Calculated properties

Formula; Case; Method; Remark; Core-level C 1s binding energy (from the vacuum level of the adsorbate-free surface, calibrated to one measured line) [eV]
dehydrated amorphous SiO₂ with strained, exposed Si sites and 1.4 free OH/nm²; "C atom (bonded to H, 2 C and Mo; one of 12 alike) of intact adsorbed Mo(C6H6)2, coverage 0.69 × 10¹⁴ cm⁻²"; r2SCAN ΔSCF on r2SCAN+rVV10 geometries; "its lab check passed, but had no case like this; one small patch, and a learned potential made the glass; the surface is metastable, as it has a lower form"; 291.14